Calculated properties

* gaseous Ti(MeCp)H3⁺, doublet, rearranged, cation of: trihydrido(methylcyclopentadienyl)titanium: ωB97X-D3(BJ) Ti partial atomic charge (Hirshfeld) 0.55 e, spin population (Hirshfeld) of the titanium atom 0.90